{"compound": "monoclinic indium gallium aluminum arsenide (In2GaAlAs4)", "space_group": "Pm", "system": "phosphorus on the arsenic site (P_As) (next to 1 Ga and 3 In), substituted fraction x = 1/16", "method": "DFT-HSE06", "substitutional energy [eV]": -0.07}